Task: estimate the r2SCAN+rVV10 result for a Si atom (in C5H16NSi2; bonded to N and 3 C) of reacted SiMe3(NHSiMe3) (split into C5H16NSi2 (on Ru) and CH3 (on Ru)) on clean Ru(0001) surface (coverage 0.99 per nm²) (remark: other products may be lower).
Answer: bond length Si-N 1.78 Å, shortest bond length Si-C 1.86 Å, longest bond length Si-C 1.87 Å and height above the adsorbate-free surface's top heavy atom 3.5 Å

Task: estimate the r2SCAN + harmonic transition-state theory result for Cl(i) diffusion in TiN in Fm-3m (at rest Cl takes a site of N and pushes that atom out, under 1 bar of Cl2, as if the solution stayed dilute and no compound formed) (remark: not checked against measurements; the small cell strains the interstitial, raising its energy; the small cell strains the saddle, raising its energy).
Answer: log10 of the permeability in atoms/(m s) (100 °C) -134.3, log10 of the permeability in atoms/(m s) (400 °C) -66.7 and log10 of the permeability in atoms/(m s) (800 °C) -35.3

Task: estimate the ωB97M(2)//PBE0-D3(BJ) result for the gas-phase reaction cyclo[C(CH3)(SiI3)CHCHCHCH] → cyclo[C(CH3)(SiI2)CHCHCHCH] + I (remark: not checked against measurements).
Answer: reaction enthalpy at 298 K 296.3 kJ/mol

Q: What does PBE0-D3(BJ)//ωB97X-D3(BJ) give for the gas-phase dissociative ionization e⁻ + BCl3(NMe3) → BCl2(NMe3) + Cl⁺ + 2 e⁻ (remark: not checked against measurements)?
A: The thermochemical threshold energy at 0 K is 17.82 eV.

Task: estimate the HSE06-D3(BJ)//r2SCAN+rVV10 result for the reaction Ru(tmm)(CO)3 → Ru(tmm)(CO)2* + CO (Ru(tmm)(CO)3 = tricarbonyl(trimethylenemethane)ruthenium) at a full inhibitor layer of bis(dimethylamino)dimethylsilane (bound by SiMe2(NMe2)2 + H* → SiC4H12N* + C2H7N; 0.7 per nm²) on methylated amorphous SiO2 (a model of SiOCH), with 2.8 Si-CH3 and 1.4 OH per nm² (1.45 nm² cell) (remark: not checked against measurements; one patch of a glass that a learned potential made; the slab may have a lower form).
Answer: reaction energy (from the separated reactants to the separated products) 1.28 eV

Task: estimate the ωB97M-V//ωB97X-D3(BJ) result for the gas-phase dissociative electron attachment e⁻ + TeMeBr → TeBr + CH3⁻ (remark: not checked against measurements).
Answer: thermochemical threshold energy at 0 K 2.12 eV

Q: What does PBE0-D3(BJ) give for the gas-phase reaction InEtCl2 → InEtCl + Cl (remark: not checked against measurements)?
A: The bond dissociation enthalpy at 298 K is 373.8 kJ/mol and the reaction entropy at 298 K and 1 bar is 142 J/(mol K).

Q: What does DD-PBE0 on HSE06 geometries give for P at the Si position neighboring a H interstitial defect (P(Si)–H(i)) in beta-Si3N4 (charge -1, spin 1/2, about C1 symmetry, nucleus: Si with 4 N at 1.73 to 1.75 Å, 2.91 Å from the atom with the most spin) (remark: this charge is never the stable one)?
A: The net spin on the atom (in its Voronoi cell) is 0.015 electrons.

Task: estimate the CCSD(T)//ωB97X-D3(BJ) result for the gas-phase reaction Al(CH3)3 + SiH(NH2)3 → AlH(CH3)2 + Si(CH3)(NH2)3 (second reactant: a molecular model of a hydride on nitride; surface modeled: silicon nitride) (remark: not checked against measurements; the pair has a much lower bound form, so the molecule may stay on the site instead).
Answer: reaction enthalpy at 298 K -4.0 kJ/mol

Task: estimate the DFT-r2SCAN result for the coincidence interface of Ru(0001) with Al-terminated α-Al2O3(0001) (matched at 3:1 surface cells, rotated by 30°, Al2O3 strained by -1.6% and -1.6%) (remark: an idealized interface).
Answer: shortest Ru-Al distance across the interface 2.56 Å and shortest Ru-O distance across the interface 2.45 Å

Q: What does DFT-r2SCAN give for V_O near the m-ZrO2(001)/a-SiO2 interface (0.2 Å into the monoclinic ZrO2 from interface 1, total charge +1, reaction: H in the O vacancy → the vacancy + H on a nearby anion) (remark: one path at one site in one model; a route with other bond changes is lower; only H's modes are counted; not checked against measurements)?
A: The zero-point correction to the forward barrier (with hydrogen) is -0.086 eV, the zero-point correction to the forward barrier (with deuterium) is -0.061 eV, the zero-point correction to the reverse barrier (with hydrogen) is -0.149 eV, the zero-point correction to the reverse barrier (with deuterium) is -0.106 eV, the zero-point correction to the reaction energy (with hydrogen) is 0.063 eV and the zero-point correction to the reaction energy (with deuterium) is 0.045 eV.

Q: What does scalar-relativistic ωB97M-V give for a single gas-phase pair of neutral C and Ne atoms (lowest electronic state found, relative to the separate atoms) (remark: not checked against measurements)?
A: The interaction energy (1.3 Å apart) is 3.478 eV, the interaction energy (1.4 Å apart) is 2.434 eV, the interaction energy (1.5 Å apart) is 1.701 eV, the interaction energy (1.6 Å apart) is 1.181 eV, the interaction energy (1.8 Å apart) is 0.548 eV and the interaction energy (2 Å apart) is 0.237 eV.

Task: estimate the DFT-r2SCAN result for an O atom (bonded to 2 Ga and 1 Zn; 3.80 Å from the defect) at interstitial H (charge -1; as H on metal; nearest metals Zn at 1.9 Å, In at 1.9 Å, Ga at 2.6 Å, In at 2.8 Å and Zn at 2.8 Å) in amorphous In-Ga-Zn oxide (In:Ga:Zn = 1:3:2) (remark: such values missed their lab check; a learned potential made the glass; usually not the lowest form at this charge; includes a lasting rearrangement of the glass).
Answer: quadrupole coupling C_Q of ¹⁷O 4.25 MHz and field-gradient asymmetry η 0.44

Task: estimate the scalar-relativistic MP2 result for a single gas-phase pair of neutral Na and Cd atoms (lowest electronic state found, head-on collision, by centre-of-mass energy) (remark: not checked against measurements).
Answer: distance of closest approach (at 1 eV) 2.288 Å, distance of closest approach (at 3 eV) 1.938 Å, distance of closest approach (at 10 eV) 1.563 Å, distance of closest approach (at 30 eV) 1.271 Å, distance of closest approach (at 100 eV) 0.992 Å and distance of closest approach (at 300 eV) 0.736 Å

Task: estimate the CCSD(T)//ωB97X-D3(BJ) result for Cl⁻ formation via the gas-phase ion-pair process LaCl + e → Cl⁻ + La⁺ + e (remark: not checked against measurements; a ground state's spin is unsure; an atom's spin-orbit lowering may be too small).
Answer: thermochemical threshold energy at 0 K 7.15 eV

Task: estimate the HSE06 on r2SCAN geometries result for an O atom (bonded to 4 Zn; 3.01 Å from the defect) at an O vacancy holding two H (charge +2; as one H on metal and a hydroxyl; the missing O was bonded to 4 Zn; nearest metals Zn at 2.1 Å, Zn at 2.2 Å, Zn at 2.3 Å, Zn at 2.8 Å and Zn at 3.7 Å) in amorphous Ga-Zn oxide (Ga:Zn = 1:5) (remark: such values missed their lab check; a learned potential made the glass).
Answer: quadrupole coupling C_Q of ¹⁷O -2.53 MHz